Within r2SCAN+U, Sr2MnO4 [I4/mmm] (at 600 K) is found to have a lattice thermal conductivity of 5.1 W/(m K), an isotopically pure lattice thermal conductivity of 5.1 W/(m K), a lattice thermal conductivity in 100 nm grains of 3.9 W/(m K), a lattice thermal diffusivity of 1.7 mm²/s, an isochoric heat capacity of 3.05 MJ/(m³ K) and a heat capacity weighted anharmonic linewidth percent of frequency of 4.2.
BiBO3 [P21/c] (T = 600 K) was studied in DFT-r2SCAN, where its lattice thermal conductivity (a) equals 1.3 W/(m K), its lattice thermal conductivity (b) equals 1.3 W/(m K) and its lattice thermal conductivity (c) equals 1.4 W/(m K).